DFT results

gas-phase abstraction step [Ru(cymene)(chd)] + CH3 → [Ru(cyclo[C(CH(CH3)2)CHCHC(CH2)CHCH])(chd)] + CH4, chd: 1,3-cyclohexadiene, cymene: p-cymene by ωB97X-D3(BJ) => entropy of activation at 298 K with respect to the free reactants (doublet channel, 1 bar standard state) -148.6 J/(mol K), zero-point energy correction to the activation enthalpy from separated reactants (doublet pathway) -2.2 kJ mol⁻¹
vapor-phase reaction of SiH3N(CH3)2 with In(CH3)3 to form SiH2(CH3)(N(CH3)2) and InH(CH3)2 by ωB97X-D3(BJ) => entropy of activation at 298 K and 1 bar (singlet pathway, from separated reactants) -204.5 J/(mol K), change in zero-point energy on going from the free reactants to the singlet transition state 11.3 kJ mol⁻¹
protonolysis reaction SiH2I2(g) + (CH3)2NNH2(g) → SiHI2NHN(CH3)2(g) + H2(g) by ωB97X-D3(BJ) => entropy of activation at 298 K and 1 bar (singlet pathway, from separated reactants) -182.8 J/(mol K), change in zero-point energy on going from the free reactants to the singlet transition state -7.1 kJ mol⁻¹
gas-phase abstraction channel Ni(tmeda)Cl2 + Cl → Ni(CH3N(CH2)CH2CH2N(CH3)CH3)Cl2 + HCl, tmeda: tetramethylethylenediamine by ωB97X-D3(BJ) (remark: spin-contaminated) => entropy of activation at 298 K with respect to the free reactants (doublet channel, 1 bar standard state) -137.3 J/(mol K), zero-point energy correction to the activation enthalpy from separated reactants (doublet pathway) -17.7 kJ mol⁻¹
gas-phase protolysis Ir(acac)(CO)2 + (CH3)2NNH2 → Ir(CH3N(CH3)NH)(CO)2 + Hacac, Hacac: acetylacetone (enol), acac: acetylacetonate by ωB97X-D3(BJ) => entropy of activation at 298 K and 1 bar (singlet pathway, from separated reactants) -188.0 J/(mol K), change in zero-point energy on going from the free reactants to the singlet transition state 1.6 kJ mol⁻¹
gas-phase oxidative addition of CH3OH to Co(CH2CHCH2)(CO)2 to form CoH(CH2CHCH2)(CH3O)(CO)2 by ωB97X-D3(BJ) => entropy of activation at 298 K and 1 bar (singlet pathway, from separated reactants) -176.8 J/(mol K), change in zero-point energy on going from the free reactants to the singlet transition state -4.7 kJ mol⁻¹
gas-phase abstraction Rh(acac)(cod) + CH3 → Rh(cyclo[CH2CH2CHCHCH2CHCHCH])(acac) + CH4, acac: acetylacetonate, cod: 1,5-cyclooctadiene by ωB97X-D3(BJ) => entropy of activation at 298 K with respect to the free reactants (doublet channel, 1 bar standard state) -130.2 J/(mol K), zero-point energy correction to the activation enthalpy from separated reactants (doublet pathway) -3.4 kJ mol⁻¹
gas-phase oxygen transfer Rh(hfac)(CO)2 + N2O → RhO(hfac)(CO)2 + N2, hfac: hexafluoroacetylacetonate by ωB97X-D3(BJ) => entropy change from separated reactants to the triplet-path TS at 298 K and 1 bar -133.9 J/(mol K), vibrational zero-point energy of the triplet transition state relative to that of the isolated reactants -9.7 kJ mol⁻¹
the gas-phase ligand exchange SiH2(CH3)2 + BH3 → SiH3CH3 + BH2CH3 by ωB97X-D3(BJ) => entropy of activation at 298 K and 1 bar (singlet pathway, from separated reactants) -147.5 J/(mol K), change in zero-point energy on going from the free reactants to the singlet transition state 17.0 kJ mol⁻¹
protonolysis reaction Ti(CH3)Cl3(g) + N2H4(g) → Ti(NH2NH)Cl3(g) + CH4(g) by ωB97X-D3(BJ) => entropy of activation at 298 K and 1 bar (singlet pathway, from separated reactants) -179.1 J/(mol K), change in zero-point energy on going from the free reactants to the singlet transition state -1.9 kJ mol⁻¹
gas-phase protolysis RuCp2 + CH3SH → Ru(CH3S)Cp + CpH by ωB97X-D3(BJ) => entropy of activation at 298 K and 1 bar (singlet pathway, from separated reactants) -148.0 J/(mol K), change in zero-point energy on going from the free reactants to the singlet transition state -6.1 kJ mol⁻¹